Computed values

Compound & Space group & Case & Theory & Remark & Result \\
\hline
C1 Mo1 N2 Nb2(11-20) slab & P-6m2 & thickness t = 8.9 Å & rev-vdW-DF2 & - & work function φ 4.39 eV \\
Al2 Ga3 In1 N6 & P31m & - & PBEsol0 & doubtful: it includes the strain energy of another functional's geometry & ΔE_mix vs. P3m1 GaAlN2 and P3m1 GaInN2 -24.19 meV per atom \\
tetratantalum hafnium pentacarbide & C2/m & neutral hydrogen interstitial, 30 atoms per supercell & DFT-PBEsol & - & mean density of states in a window of roughly ±0.4 eV centred on EF 0.276 states/eV per atom \\
Ag1 B1 P2 S6 & C2 & two-dimensional structure, 3-layer slab & HSE06@PBE & - & electron affinity (EA) 4.25 eV \\
Ge4 Se1 Sn1 Te4(11-20) slab & R3m & thickness t = 8.4 Å & DFT-PBEsol & - & E_surf 0.34 J/m2 \\
nickel monosilicide & - & slab model of the (100) surface, about 8 Å thick, with aluminum in place of the outermost silicon & DFT-PBE & - & mean density of states in a window of roughly ±0.2 eV centred on EF 0.546 states/eV per atom \\
C6 Hf1 In3 Zr2 & Pm & - & DFT-PBEsol & - & mean density of states in a window of roughly ±0.4 eV centred on EF 0.446 states/eV per atom; ΔE_mix vs. P2/m ZrInC2 and P2/m HfInC2 -1.608 meV per atom \\
Ge2CO2 & I-4m2 & sheet, 1 layer & r²SCAN+D3(BJ) & doubtful & direction-averaged hole mass mh (harmonic mean) 0.627 m_e \\